| formula | system | method | result |
|---|---|---|---|
| CH3N adsorbed on the Mo (110) facet | - | rev-vdW-DF2 | net Bader charge on the adsorbate -0.88 e; work function change on adsorption (one adsorbate per 1.12 nm²) -0.31 eV; highest harmonic wavenumber of the adsorbate 2974 cm-1 |
| Zn(C2H5)2 adsorbed on Zn-precovered Ir(111) with 15.5 Zn atoms per nm² | 1.03 nm² cell | rev-vdW-DF2 | net Bader charge on the adsorbate -0.13 e; work function change on adsorption -0.14 eV; highest harmonic wavenumber of the adsorbate 2984 cm-1 |